{"compound": "AlB3N4", "space_group": "P-6m2, hexagonal", "system": "at 2 GPa", "method": "rev-vdW-DF2", "conduction-band effective mass [m_e]": 0.58}
{"compound": "KTlF4", "space_group": "I4/mcm, tetragonal", "method": "GGA-PBE", "conduction-band effective mass [m_e]": 0.72}